First-principles data

1. amorphous In-Ga-Zn oxide (In:Ga:Zn = 3:1:2), Ga atom (bonded to 4 O; 2.35 Å from the defect) at two interstitial H from a split H2 (charge 0; as one H on metal and a hydroxyl; the metals nearest to either H are Zn at 1.6 Å, Zn at 1.9 Å, Ga at 2.3 Å, Zn at 2.5 Å and In at 2.7 Å): LAK on r2SCAN geometries (remark: such values missed their lab check; a learned potential made the glass; includes a lasting rearrangement of the glass) ⁷¹Ga quadrupole coupling C_Q (eQV_zz/h) -22.5 MHz
2. cuprite (Cu2O), zinc-hydrogen pair (Zn_Cu–H_i), ground-state configuration in each charge state: HSE06 (remark: not checked against measurements) ΔE_f (q = 0) at a hydrostatic volume change ΔV/V_0 = -1.5% 54 meV, ΔE_f (q = 0) at a hydrostatic volume change ΔV/V_0 = +1.5% -57 meV, ΔE_f at -2% biaxial strain in the (001) plane, lowest-energy defect orientation, q = 0 -59 meV, ΔE_f at +2% biaxial strain in the (001) plane, lowest-energy defect orientation, q = 0 -64 meV, strain-induced shift in formation energy for the lowest-energy defect orientation, uniaxial stress along [110], -1% strain, q = 0 -13 meV, strain-induced shift in formation energy for the lowest-energy defect orientation, uniaxial stress along [110], +1% strain, q = 0 -12 meV
3. Re substituting for Mo at the Σ5 (310)[001] symmetric tilt grain boundary in bcc Mo, one Re atom per 0.31 nm² of GB area, tension normal to the GB at 0 K, lateral lattice parameters fixed, 52-site bicrystal, minimum width 5.2 Å, GB spacing 13 Å, strain relative to the length of the clean bicrystal: r2SCAN (remark: not fully relaxed) max. cavity radius r_max (to nearest nucleus, ε = 18%) 3.3 Å, maximum relative lateral slip of neighbor atoms at 18% strain 2.4 Å
4. single Nb adatom on α-cristobalite SiO2(101) with 4.9 single silanols per nm², prior to any reaction with the substrate: HSE06+D3(BJ)//r2SCAN+rVV10 (remark: the same calculation in r2SCAN+rVV10 missed its lab check; rests on an intact structure that is metastable against reacting with the surface) energy required to remove the adatom from the surface to vacuum as a free atom 1.06 eV
5. AuAl2 (Fm-3m, #225), bismuth diffusion by exchange with a vacancy, substitutional on the Al site, paired with an Al vacancy, chemical potentials limited by the elemental phases or spontaneous vacancy formation, competing compounds neglected: r2SCAN (remark: this method missed its lab check; an upper bound; diffusion in real samples may be far faster) Q with thermal equilibrium vacancies (Au-rich limit) 1.70 eV, Q with thermal equilibrium vacancies (Al-rich limit) 2.42 eV
6. protonolysis reaction MoCl4(g) + HBr(g) → MoBrCl3(g) + HCl(g): transition-state theory with Eckart tunneling on ωB97M-V//ωB97X-D3(BJ) (remark: this method missed its lab check on rates) log10(k_∞/cm³ molecule⁻¹ s⁻¹) at 100 °C -20.6, log10(k_∞/cm³ molecule⁻¹ s⁻¹) at 200 °C -18.9, log10(k_∞/cm³ molecule⁻¹ s⁻¹) at 300 °C -17.7, log10(k_∞/cm³ molecule⁻¹ s⁻¹) at 400 °C -16.9
7. amorphous Ga2O3, O atom (bonded to 3 Ga; 3.01 Å from the defect) at an O vacancy (charge 0; the missing O was bonded to 3 Ga; nearest metals Ga at 1.4 Å, Ga at 1.5 Å, Ga at 2.8 Å, Ga at 3.2 Å and Ga at 3.3 Å): r2SCAN (remark: not checked against measurements; a learned potential made the glass; with the core hole its sign may differ) initial-state oxygen 1s core-electron binding energy minus its mean value in the film without defects -0.67 eV, initial-state O 1s core-level binding energy shift relative to the same atom in the defect-free structure 0.08 eV
8. m-ZrO2, germanium-hafnium pair (Ge_Zr–Hf_Zr), charge -1, spin 1/2, about C1 symmetry, nucleus: Hf with 7 O at 2.04 to 2.27 Å, part of the defect, 3.06 Å from the atom with the most spin: HSE06 (remark: this charge is never the stable one; the isotropic part lacks core polarization) smallest-magnitude principal value of the ¹⁷⁷Hf hyperfine tensor 1.77 MHz, ¹⁷⁷Hf principal hyperfine coupling constant (middle by magnitude) 2.15 MHz, largest-magnitude principal value of the ¹⁷⁷Hf hyperfine tensor 3.15 MHz
9. clean TiN(100) slab, N atom (in C2H6N; bonded to 2 C, and to Ti of the surface) of the adsorbed product of the step SiH(NMe2)3 → SiH(NMe2)2* + NMe2*, surface coverage 0.86 nm⁻²: r2SCAN ΔSCF on r2SCAN+rVV10 geometries (remark: not checked against measurements; the program warned about the relaxation's electronic state; the product may have lower forms) chemical shift ΔE_b of the N 1s core level, vacuum-referenced by adding the adsorbate-free surface's work function, relative to N bound to 2 C and Si in an isolated HSi(NMe2)3 molecule -3.23 eV, initial-state part of the N 1s shift (relative to N bonded to 2 C and Si in gaseous SiH(NMe2)3, after adding the adsorbate-free surface's work function) -0.57 eV, final-state (screening) part of the N 1s shift (relative to N bonded to 2 C and Si in gaseous SiH(NMe2)3, after adding the adsorbate-free surface's work function) -2.66 eV
10. bare AlN(10-10), surface Al atom (bonded to 3 N, and to N of the adsorbate; 0.1 Å above the adsorbate-free surface's top heavy atom) beside intact adsorbed SiH3(NMe2), coverage 1.08 per nm²: PBEsol ΔSCF on r2SCAN+rVV10 geometries (remark: its lab check passed, but had no case like this; at best metastable, as a reacted form is lower) Al 2p3/2 BE shift from the substrate signal 0.37 eV
11. Si3N4 (P31c, #159), α-Si3N4-type, tension along [0001] under uniaxial stress: r2SCAN (remark: not checked against measurements) ε_eng at peak tensile stress 25 %
12. a single Rh adatom on Ag(100): PBEsol (remark: the same calculation in r2SCAN+rVV10 missed its lab check on barriers) hopping barrier along the easiest diffusion direction 1.107 eV, activation barrier for atomic exchange between the adatom and the surface layer 0.546 eV
13. 3C-SiC (F-43m) containing 1.5×10²¹ cm⁻³ of substitutional Se_Si (3.12% of the Si sublattice), regular array of uncharged dopant atoms, r2SCAN-optimized cell of the undoped host, site point group -43m, spin-orbit effects omitted: LAK on r2SCAN geometries (remark: not checked against measurements; another form is close in energy, and other methods may prefer it) spectral weight retained by the unfolded band at E_F 57 %, Se-derived fraction of the band at the Fermi level E_F 18 %, pre-doping band weight on the replaced atom at E_F 2.3 %
14. wurtzite ZnO (P63mc), Ag on Zn's site next to F on O's site, charge +1, spin 1/2, about Cs symmetry, nucleus: O with 4 Zn at 1.94 to 2.04 Å, 3.04 Å from the atom with the most spin: r2SCAN on HSE06 geometries (remark: in a test radical the isotropic part was over 25% off the all-electron value) ¹⁷O isotropic hyperfine coupling constant -11.5 MHz, axial component of the ¹⁷O hyperfine tensor, (A∥ − A_iso)/2 -2.24 MHz
15. amorphous InGaO_x (In/Ga = 1/2), O atom (of those within 4 Å) whose 1s level changes most at an O vacancy (charge 0): HSE06 ΔSCF on r2SCAN geometries (remark: not checked against measurements; a learned potential made the glass; some sites may ionize in a larger cell; some sites include a lasting rearrangement of the glass) O 1s core-level binding energy shift relative to the O average in the defect-free film, averaged over the 3 sites bonded to 2 In and 2 Ga 0.00 eV, O 1s core-level binding energy shift relative to the O average in the defect-free film, averaged over the 14 sites bonded to 1 In and 2 Ga 0.03 eV
16. amorphous GaZnO_x (Ga/Zn = 2/1), O atom (bonded to 2 Ga and 1 Zn; 3.02 Å from the defect) at interstitial H (charge +1; as a hydroxyl; nearest metals Ga at 2.3 Å, Zn at 2.5 Å, Zn at 2.5 Å, Ga at 2.9 Å and Ga at 3.1 Å): r2SCAN (remark: such values missed their lab check; a learned potential made the glass) ¹⁷O quadrupole coupling constant (C_Q) 5.21 MHz, EFG asymmetry parameter η 0.41
17. initially bare Si(100), with buckled dimers (p(2×2)), then modified (added Cl: 13.5 per nm²), recoil ejection of SiCl3 from the surface, kick along the outward normal to the group SiCl3 as a whole, which has 1 Si-Si bond to the surface and whose Si lies 1.88 Å below the highest atom, 1.18 nm² cell at 0 K: r2SCAN molecular dynamics (remark: not checked against measurements; may be off, as the trajectory didn't conserve energy well) estimated outward translational kinetic energy of emitted Si2Cl5 far from the surface, given a recoil of 3.445 eV 0.10 eV
18. Mo substituting for Ni at the Σ9 (221)[1-10] symmetric tilt grain boundary in CsCl-type NiAl, 1.35 solute atoms per nm²: RPBE (remark: not checked against measurements; a lower structure may exist) minimum E_seg with respect to an equivalent bulk NiAl site (negative if bound) -0.40 eV
19. Ti_Sc at the Al3Sc(111)/α-quartz SiO2(0001) coincidence interface with O-terminated SiO2, one solute per 0.87 nm² of interface, lattice-matched at 3:4 surface cells with a 30° twist, mismatch strain of 1.7% and 1.7% taken up by SiO2: RPBE (remark: the same calculation in r2SCAN missed its lab check; an idealized interface, with no sites tried inside the SiO2; the partner has distorted; a lower structure may exist; the conductor would break within itself first; the fracture surfaces are metastable; the bare oxygen-rich face may have a lower form) Rice-Wang change in cleavage work per impurity atom (negative when embrittling), impurity left on the Al3Sc side of the cleaved interface 0.16 eV
20. polar orthorhombic (Pca21) Hf0.5Zr0.5O2 with Ba on 3.12% of the cation sites and Ta on 6.25% of the cation sites, stress-free, one quasi-random Zr15Hf14Ta2BaO64 cell, single domain, axis 1 the long one and 3 along the polarization as counted from fluorite: LDA (remark: not checked against measurements) 33 component of the piezoelectric stress tensor e -1.70 C/m2, 31 component of the piezoelectric stress tensor e -1.44 C/m2, 32 component of the piezoelectric stress tensor e -1.58 C/m2, 15 component of the piezoelectric stress tensor e -0.14 C/m2, 24 component of the piezoelectric stress tensor e 0.83 C/m2
21. alpha-Al2O3 (R-3c, #167), interstitial aluminum (Al_i), net spin moment: 1 μB for charge 0, 0 μB for charge -1, metastable defect configuration for charge 0: DD-r2SCAN (remark: such barriers missed their lab check, and real ones can be far lower) ΔE_b for e⁻ capture (Marcus), initial charge state 0 0.01 eV
22. initially unpassivated gold (100) surface with chlorine adsorbed to an areal density of 8.9 atoms/nm², removal of one surface atom as AuCl3(g), cell area 1.34 nm²: RPBE//r2SCAN+rVV10 (remark: not checked against measurements; a rebuilt layer, which a real surface needn't reach; an upper bound) energy required for removal at the least strongly held site found, any ligands being taken from the surface 0.24 eV
23. In-Ga-Zn oxide (amorphous, 5:1:3 metal atomic ratio), Zn atom (bonded to 4 O; to 5 O without the defect; 2.25 Å from the defect) at an O vacancy holding two H (charge +2; as one H on metal and a hydroxyl; the missing O was bonded to 2 In and 2 Zn; nearest metals In at 1.9 Å, Zn at 2.1 Å, Zn at 2.2 Å, In at 2.6 Å and Zn at 3.7 Å): r2SCAN (remark: not checked against measurements; a learned potential made the glass; without the cell's charged background, about 0.2 eV higher per unit of positive charge; with the core hole its sign may differ) initial-state zinc 1s core-electron binding energy minus its mean value in the film without defects 0.25 eV, initial-state Zn 1s core-level binding energy shift relative to the same atom in the defect-free structure 0.37 eV
24. 4H-SiC, substitutional chromium on the carbon site (Cr_C), 4H phase, k site of the C sublattice, charge state 0, spin moment 2 μ_B per defect, Cr relaxed off-center as in a vacancy–interstitial complex, defect density 1e20 cm⁻³: PBEsol (partly with r2SCAN force constants) + T-matrix and Boltzmann transport (remark: the same calculation in r2SCAN missed its lab check; leaves out scattering by the defect's spin or reorientation; from a small supercell, whose images affect the defect strongly) average mass-only phonon-defect scattering rate at 2 THz 0.18 ns⁻¹, average mass-only phonon-defect scattering rate at 3 THz 1.1 ns⁻¹, average mass-only phonon-defect scattering rate at 4 THz 4.6 ns⁻¹, average mass-only phonon-defect scattering rate at 6 THz 60 ns⁻¹, average mass-only phonon-defect scattering rate at 8 THz 90 ns⁻¹, average mass-only phonon-defect scattering rate at 12 THz 43 ns⁻¹